DFT results

compound, case, method, remark, in-plane biaxial strain of the CuInP2S6 layer [%], magnitude of the electrostatic potential step across a lone CuInP2S6 layer on this lattice [V], in-plane biaxial strain of the PtS2 layer [%]
single-layer PtS2 stacked on polar single-layer CuInP2S6, "√3×√3 on 1×1 cells, rotated by 30°, the polar layer strained to fit", r2SCAN+rVV10, not checked against measurements, 0.38, 0.486, 0.00